With LAK with a full core hole on r²SCAN geometries, we obtain for an O atom (neighbours Ga at 1.86 Å (which has 4 O), In at 2.06 Å (5 O), In at 2.20 Å (5 O)) in a-InGaZnO$_4$ (cooling rate 3 K/ps) (defect-free melt-quenched model 2, after rearrangement to a lower-energy configuration, 1 eV broadening, energies calibrated against the measured peak of ZnO) (remark: such values missed their lab check; a learned potential made the glass) an onset of the O K-edge absorption (where the cross-section reaches 0.25 Mb) of 531.74 eV, a centroid of the O K-edge absorption (over 528 to 548 eV) of 538.41 eV, a peak energy of the O K-edge absorption (1st of 3 peaks) of 533.3 eV, a peak energy of the O K-edge absorption (2nd of 3 peaks) of 536.6 eV and a peak energy of the O K-edge absorption (3rd of 3 peaks) of 538.9 eV.